Computed values

Compound; Space group; System; Functional; Mean O 1s core-level shift due to screening [eV]
NaCl-type BaO; -; -; r²SCAN; 1.14
rhombohedral NbAl3Li4O8; R3m; element: O; r²SCAN; 2.21